When Mo2Co3RhCu2 (C222) is calculated with r2SCAN-L (remark: doubtful: it includes the strain energy of another functional's geometry), the energy of mixing from MoRh2Cu and MoCo2Cu in the I4/mmm structure is 21.15 meV/atom.